LaIr₃Ge₂ [P6/mmm, #191]; r2SCAN+rVV10; crystal density: 13.59 g/cm^3; decomposition energy ΔE_d (compound minus competing phases): 8 meV per atom; E_coh: 6.58 eV per atom; DOS at E_F: 0.22 per eV per atom
HfPd₇P₂ [I4/mmm, #139]; r2SCAN; ΔH_f: -0.7 eV per atom
RuGa₁₅Bi₈P₈ [C2, #5], (20-3) surface plane; r2SCAN+rVV10; specific surface energy: 0.7 J m-2
Mg₅Rh₆Sb [Immm, #71]; r2SCAN+rVV10; magnetic moment per atom: 0.0 μB per atom
Ca₂Sn₃O₈ [C2/m, #12]; r2SCAN for the defects, against the other code's G0W0 band edges; p-type Fermi-level pinning energy relative to the G₀W₀ valence band maximum: 2.01 eV; n-type doping limit below the G0W0 CBM: -0.31 eV
Ti2Ge3Si [C2221], (001) surface; r2SCAN; specific surface energy: 1.7 J m-2
AcAu₂Cd₄ [I4/mmm, #139], (100) surface plane; r2SCAN; specific surface energy: 0.7 J m-2
Rb₄SCl₂ [I4₁/amd, #141]; r2SCAN+rVV10; crystal density: 2.87 g/cm^3; decomposition energy ΔE_d (compound minus competing phases): 41 meV per atom; E_coh: 3.08 eV per atom
V₂GaN MAX phase; r2SCAN; mean atomic volume: 12 A^3/atom
Cu₃MgFe₂O₈ [R-3m, #166], (10-14) surface plane; r2SCAN+U+rVV10; specific surface energy: 1.6 J m-2
Ba8La15GaO32 [R-3m], no spin; HSE06; mean atomic volume: 20 A^3/atom
FeSi₂ [Cmce, #64]; G0W0 with the Wannier-Mott model (from r2SCAN) (remark: with the binding by the Wannier-Mott model); calculated E_g^opt (G0W0+BSE): 1.17 eV; lowest direct exciton energy (G0W0+BSE): 1.19 eV [experimental value: band gap = 0.83 eV (β, single crystal, indirect, p-type, extrapolated to 0 K, exciton binding energy of 12.6 meV assumed, optical absorption)]
KCaSb [P4/nmm, #129]; HSE06; calculated smallest direct band-gap energy E_g,dir: 2.34 eV; calculated E_gap with SO coupling: 2.14 eV
orthorhombic BaSi₂; r2SCAN, for its lowest face; surface energy: 0.48 J m-2; surface ionization energy: 3.27 eV
spinel Cu₂GeO₄; r2SCAN+U; incompressibility: 122 GPa
Ta₁₆CdC₈As₇ [P-6m2, #187]; r2SCAN; crystal density: 13.15 g/cm^3; decomposition energy ΔE_d (compound minus competing phases): 58 meV per atom; E_coh: 7.14 eV per atom; DOS at E_F: 0.26 per eV per atom